Computed values

With HSEsol, we obtain for rutile VO2 (P42/mnm) a largest local magnetic moment (spin contribution) of 0.894 μB.

Calculations on B2Al8P2SbAs7 (Pm, monoclinic) with MVS (remark: doubtful: so small a gap may close between the k-points) yield a calculated band gap of 0.07 eV.